Calculated properties

crystal, symmetry, system, theory, remark, result
amorphous phase of In-Ga-Zn-O with 5:1:6 cation stoichiometry, -, "O atom (bonded to 2 In and 2 Zn; 2.99 Å from the defect) at an O vacancy (charge 0; the missing O was bonded to 3 In and 1 Zn; nearest metals Zn at 1.6 Å, In at 2.1 Å, In at 2.3 Å, In at 2.8 Å and In at 2.9 Å)", LAK on r²SCAN geometries, such values missed their lab check; a learned potential made the glass, ¹⁷O quadrupole coupling constant (C_Q) 3.49 MHz
entrance-channel complex of the gas-phase Rh(OH)2F4 + H2O → Rh(OH)3F3 + HF protolysis, -, spin quartet, PBE0-D3(BJ)//ωB97X-D3(BJ), not checked against measurements, H − H(separated reactants) at 298 K -50.3 kJ/mol
breakup of surface-bound CH3OH into adsorbed CH3 and OH fragments on the (0001) face of ruthenium already carrying 2.9 PF3 per square nanometer, -, simulation cell of 1.02 nm² in the surface plane, r²SCAN+rVV10//rev-vdW-DF2, not checked against measurements, ΔrE for separately adsorbed species -0.96 eV
rutile SnO2(110) fluorinated to a coverage of 9.3 F atoms/nm², -, "ligand transfer F* + TiCl4 → Cl* + TiFCl3, which hands Cl to a top Sn atom (originally bonded to 5 O and 1 F), lateral cell area of 1.29 nm²", RPBE//r²SCAN+rVV10, not checked against measurements; sensitive to the slab's thickness, "energy of adsorption before the reaction step (negative if bound) 0.54 eV; ΔE (separated reactants → separated products) -0.33 eV; reaction energy from the separated reactants to the adsorbed products, before desorption 0.21 eV; energy change on desorption of the gaseous product -0.54 eV"
Hf interstitial in a-Ru70Ta30, -, "optimized from starting points in the largest free-volume pockets, avg. over sites", r²SCAN, not checked against measurements; a learned potential made the glass, "solution energy relative to bulk Hf -0.64 eV; E_sol at the saddle point of the easiest hop, referenced to bulk Hf 1.49 eV"
bare Cu(111), -, "surface Cu atom (bonded to H and 9 Cu; level with the adsorbate-free surface's top heavy atom; one of 2 alike) beside the adsorbed product of the step N2H4 → NHNH2* + H* (N2H4 dissociates at a bond to H), coverage 1.14 per nm²", r²SCAN on r²SCAN+rVV10 geometries, the product may have lower forms, "ground-state Bader charge of Cu 0.06 e; final-state partial charge on Cu from Bader analysis, including the charge of the core hole 0.54 e"
cubic CoSi2, Fm-3m, "(111) cleavage with Pd replacing Co atoms at the fracture plane, fluorite prototype, 2.05 Pd/nm² or 1 per 4 primitive cells in the plane, uncharged cell, cleavage between planes with d = 1.53 Å, Si outermost on both fracture surfaces", r²SCAN+rVV10 on r²SCAN geometries, not checked against measurements, "change in relaxed work of separation per Pd atom (bulk-to-surface segregation energy, negative if embrittling) -0.66 eV; relaxed (W_sep − W_sep,pure)/W_sep,pure -5.7 %; relaxed work of separation W_sep (both surfaces combined) 3.62 J m-2"
reaction Ni(acac)2* → Ni(CH3C(O)CHC(CH2)O)(acac)* + H* on Ni/Si-terminated NiSi(111) precovered with 3.9 CH3 per nm², -, "1.54 nm² cell, acac: acetylacetonate", harmonic transition-state theory on r²SCAN+rVV10//rev-vdW-DF2, "the same calculation in rev-vdW-DF2 missed its lab check on clean surfaces' barriers; any barrier to entering the layer is left out; may be too fast, as any rise to the separated fragments isn't counted", log10 of the unblocked reaction probability per gas-surface encounter at 300 °C (no blocking by the layer) -2.6
wurtzite GaN, P6_3mc, "aluminum–lithium defect pair (AlGa–LiGa), charge 0, spin 1, about C1 symmetry, nucleus: Ga with 4 N at 1.93 to 1.95 Å, 1.95 Å from the atom with the most spin, the higher in isotropic coupling's size of 2 such", DD-PBE0 on HSE06 geometries, the isotropic part lacks core polarization, Fermi contact term for ⁶⁹Ga -49.7 MHz; ⁶⁹Ga anisotropic hyperfine parameter b (A∥ = a + 2b) 0.85 MHz
substitutional Mo on Ni sites at the Σ11 (113)[1-10] symmetric tilt grain boundary of fluorite-type NiSi2, -, 0.72 nm² per solute atom, GGA-PBEsol, not checked against measurements; the cut leaves faces that lie above the crystal's plain ones, "free-surface minus interface segregation energy per solute atom (Rice-Wang, negative = embrittling), with the solute at its as-cleaved surface site 1.02 eV"
"Y- and V-codoped o-Hf0.5Zr0.5O2 (Pca2₁), Y at 9.38% and V at 9.38% of the cation sublattice", -, "zero external stress, single Hf13Zr13Y3V3O64 SQS cell, concerted ferroelectric switching by O migration across the cation layers via Pbcm", r²SCAN, not checked against measurements; the polar phase is strongly distorted, "energy barrier to polarisation reversal, ΔEb 127.6 meV per formula unit; energy difference between the reversed and initial states at fixed dopant positions 13.9 meV per formula unit; ferroelectric polarization Ps along c, half of the total reversal 2P_s 84.2 μC cm⁻²"
luzonite Ga0.75Al0.25As, -, "potassium interstitial defect (K_{i}), ordered alloy", DD-RSH-CAM, the carriers may be the host's own; a lower state may be missing; a further charge may be stable; this method missed its lab check, sole stable charge state 1 e
"vacancy-compensated Ca-doped wurtzite GaN (Ca on 18.8% of cation sites, vacancies on 6.25% of N sites)", -, "σ = 0, single SQS configuration, Ga39Ca9N45", LDA, "not checked against measurements; the gap is narrow, which makes responses unsure", ε⊥(0) relative to c at fixed strain 11.71; ε∥(0) for E ∥ c at fixed strain 13.09
potassium-doped tetragonal HfO2 (space group P42/nmc) with K on 6.25% of its cation sites and compensating vacancies on 4.69% of its O sites, -, "σ = 0, single SQS configuration, Hf30K2O61", LDA, "not checked against measurements; the tetragonal cell is distorted, and is tetragonal only on average; the cell is held, and may deform if free", ε∞ (mean) 4.98
shorted FeCAP made of (111)-oriented Pca21 Hf0.5Zr0.5O2 and Re(0001) electrodes, -, "thickness: 6 cation planes, alloy: ordered, electrodes: hcp Re strained to the film, model: abrupt single-domain, P reference: cubic fluorite", r²SCAN+rVV10, this method missed its lab check; includes any change in the interface's bonding, Φn(P away from electrode) − Φn(P toward electrode) -0.15 eV; effective screening length -0.020 Å
short-circuited Pt(111)/Hf0.5Zr0.5O2(111)/Pt(111) capacitor with the film in the ferroelectric Pca2_1 phase, -, "6 cation planes thick, ordered alloy, fcc Pt strained to fit the film, abrupt single-domain model, polarization counted from cubic fluorite, with 1/2 O added and 1/2 H added for each outermost cation at its top interface", PBEsol with a finer k-mesh on r²SCAN+rVV10 geometries, not checked against measurements; an electrode reconstructed, [E(P↑) − E(P↓)]/A -0.14 J m-2
adsorbate-free AlN(10-10), -, "band of the antisymmetric Al-N stretch of N bonded to three Al and Hf (the 2nd highest in wavenumber of 3 such; one mode per cell) at the reacting site after the step Hf(NMe2)4 → Hf(NMe2)3* + NMe2*, lateral cell size 0.9 nm²", GGA-PBEsol, the product may have lower forms, ω_harm 698 cm^-1
amorphous InGaZnO4 surface with OH at an areal density of 6.9 nm⁻², -, "N atom (in C12H29N3Ta; bonded to 2 C and Ta, and to Ga of the surface) of the adsorbed product of the step O-H* + Ta(NtBu)(NEt2)3 → O-Ta(NtBu)(NEt2)2* + HNEt2, areal coverage of 0.86 per square nanometer", PBEsol ΔSCF on r²SCAN+rVV10 geometries, "its lab check passed, but had no case like this; one small patch, and a learned potential made the glass; the surface is metastable, as it has a lower form; the product may have lower forms", "N 1s binding energy (referenced to the vacuum level of the adsorbate-free surface, calibrated to one measured line) 403.39 eV"
gaseous Mo(C2H5)I3, -, -, ωB97X-D3(BJ), -, molecular dipole moment 3.48 D
gas-phase abstraction Mo((CH3)3CN)2(N(CH3)2)2 + H → Mo((CH3)3CN)2(CH3NCH2)(N(CH3)2) + H2, -, -, ωB97X-D3(BJ), -, "C–H bond distance (reacting bond, first reactant) 1.10 Å; BO_Mayer(C–H) of the reacting bond in reactant 1 0.95; first reactant's Hirshfeld charge on molybdenum 0.76 e; reaction-centre C charge in the first reactant by Hirshfeld partitioning -0.07 e"
SiH4 adsorbed on the Si-terminated (011) surface of MnP-type RhSi (axes b < a < c) with 10.1 F per nm² adsorbed beforehand, -, simulation cell of 1.58 nm² in the surface plane, r²SCAN+rVV10//rev-vdW-DF2, the same calculation in rev-vdW-DF2 missed its lab check on clean surfaces; the surface itself rearranges; the layer rearranges into a lower form than its reference; an adsorbed state may be short-lived; it may split as it lands; may include a further rebuilding of the surface, ΔE_ads (negative for stable adsorption) -0.61 eV
C vacancy with added 4 H near the interface of nitrided SiO2 on the polar faces of 4H-SiC, -, "nitrided SiO2/4H-SiC interface 1 (Si face, (0001)), 3.8 Å into the 4H-SiC", HSE06, one site in one model; not checked against measurements, "−ΔE for the capture of 4 free H atoms, with q = +2 before and after capture 7.79 eV; −ΔE for the capture of 4 free H atoms, with q = +1 before and after capture 7.68 eV; −ΔE for the capture of 4 free H atoms, with q = 0 before and after capture 9.46 eV; binding energy (positive if bound) relative to 4 free H atoms (Fermi level at the VBM of 4H-SiC) 7.79 eV; binding energy (positive if bound) relative to 4 free H atoms (Fermi level at mid-gap of 4H-SiC) 9.45 eV; binding energy (positive if bound) relative to 4 free H atoms (Fermi level at the CBM of 4H-SiC) 8.36 eV"
Te-I, -, "phosphorus interstitial defect (P_{i}), using elemental reference phases for the atomic chemical potentials", HSE06, an unsure finite-size correction; a lower state may be missing; not checked against measurements, "energetically most favorable charge state, Fermi level halfway between VBM and CBM 1 e; energy of formation for net charge +3 with the electron chemical potential at the VBM 1.97 eV"
gas-phase dissociation W(CO)4(NCMe) → W(CO)4 + MeCN, -, NCMe: acetonitrile, ωB97M-V//ωB97X-D3(BJ), not checked against measurements, bond dissociation energy (BDE) at 0 K 1.66 eV
bare m-HfO2(-111) surface, -, "ligand transfer O* + WOF4 → O-WOF3* + F*, which hands F to a top Hf atom (originally bonded to 6 O), lateral cell area of 1.31 nm²", r²SCAN+rVV10, not checked against measurements, energy of adsorption before the reaction step (negative if bound) -3.34 eV; ΔE_rxn (separated reactants → product) -3.07 eV
amorphous Ga-Zn mixed oxide with a molar Ga-to-Zn ratio of 5:1, -, "O atom (bonded to 2 Ga and 1 Zn; 3.40 Å from the defect) at an O vacancy holding two H (charge +2; as one H on metal and a hydroxyl; the missing O was bonded to 3 Ga; nearest metals Ga at 1.9 Å, Ga at 2.0 Å, Ga at 2.1 Å, Zn at 3.0 Å and Ga at 3.1 Å)", r²SCAN, "not checked against measurements; a learned potential made the glass; without the cell's charged background, about 0.2 eV higher per unit of positive charge; with the core hole its sign may differ", "O 1s binding energy shift in the initial-state approximation, relative to the O mean in the pristine film -0.48 eV; O 1s binding energy shift in the initial-state approximation, relative to the same atom without the defect -0.06 eV"
amorphous Hf2Si2O5N2, -, "reaction Si-O + H2 → Si-H + H-O of one molecule with one Si-O bond, at one 1.61 Å bond picked for a low transition state, with the attacked Si bonded to 3 O and 1 N, and the leaving O to 1 Si and 1 Hf at an angle of 97° to the bond", r²SCAN+rVV10, a learned potential made the glass, calculated E_LUMO − E_HOMO at Γ for the starting cell without the molecule 3.65 eV; calculated supercell band gap at Γ with the unreacted molecule nearby 3.56 eV
amorphous phase of In-Ga-Zn-O with 3:1:1 cation stoichiometry, -, "O atom (bonded to 3 In and 1 Ga; 3.93 Å from the defect) at an O vacancy with one H 4.0 Å away (charge -1; as H on metal; the missing O was bonded to 2 In and 2 Zn; the metals nearest to the vacant site are Ga at 1.6 Å, In at 1.6 Å, Zn at 2.1 Å, Ga at 3.2 Å and Zn at 3.4 Å)", r²SCAN, "not checked against measurements; a learned potential made the glass; it may ionize in a larger cell; metals trap two of the electrons, and in HSE06 such forms are almost never as stable as charge +1; without the cell's charged background, about 0.2 eV higher per unit of positive charge; with the core hole its sign may differ", "O 1s binding energy shift in the initial-state approximation, relative to the O mean in the pristine film 0.23 eV; O 1s binding energy shift in the initial-state approximation, relative to the same atom without the defect -0.01 eV"
4H-CSi, -, "magnesium–fluorine defect pair (Mg_{Si}–F_{i}), quasi-cubic Si site, spin moment 2 μB in charge state +1 and 1 μB in charge state 0", r²SCAN, the spin is unsure, total mass-weighted distortion ΔQ (+1/0) 1.85 amu^½ Å; ΔR_max between charge states +1 and 0 0.37 Å
the reaction Si3H8* → SiH3SiH2* + SiH3* on Si-terminated Mo3Si(110) precovered with 14.8 F per nm², -, 1.35 nm² cell, harmonic transition-state theory on rev-vdW-DF2, "this method missed its lab check on clean surfaces' barriers; the surface itself rearranges; the layer rearranges into a higher form than its reference, and a lower one may exist; the layer rearranges into a lower form than its reference; the layer has a lower arrangement that the search missed; counts from the reactant's rearranged layer; the top may be too high, as its layer is in a higher form than the reactant's; may include a further rebuilding of the surface; the barrier may be too low, as DFT didn't follow the whole path; an earlier saddle may be higher", "lg(k_rev/s⁻¹) at 300 °C, site-normalised, unit coverages -13.9"
"hydroxylated α-cristobalite SiO2(101) (single silanols, 4.9 OH/nm²)", -, "Ga atom (in C4H10GaO3; bonded to O and C, and to 2 O of the surface) of the adsorbed product of the step O-GaEt2* + O3 → O-GaEt(OOOEt)* (earlier: GaEt3 binds at O-H and loses Et as C2H6), areal coverage of 0.61 per square nanometer", PBEsol ΔSCF on r²SCAN+rVV10 geometries, not checked against measurements; the product may have lower forms, Ga 2p3/2 core-level shift (CLS) vs. gas-phase TEGa Ga bonded to 3 C 0.50 eV
second TS in the Ge-O bond-breaking reaction of the GeO2 model cluster Ge(OH)3-OGe(OH)3 with OH⁻(aq), -, "2 further explicit waters, etchant at 1 mol/L, associative path; at this point: Ge-O breaks", ωB97M-V/SMD//B3LYP-D4, -, Wiberg bond index of the Ge–O bond to the leaving group 0.17; IAO partial charge of the central Ge 1.73 e; q_IAO(leaving O) -1.01 e